| Formula | System | Theory | Remark | Distance from Co to B (the 4 nearest B) [Å] | Stretching force constant between Co and B (the 4 nearest B) [eV/Å²] | Distance from Co to P (the 6 nearest P) [Å] | Stretching force constant between Co and P (the 6 nearest P) [eV/Å²] |
|---|---|---|---|---|---|---|---|
| zinc-blende BP | interstitial Co (Co_i), charge state +1, 2 unpaired electrons | DFT-PBEsol | from a small supercell, whose images affect the defect strongly | 2.04 | 5.9 | 2.33 | 4.2 |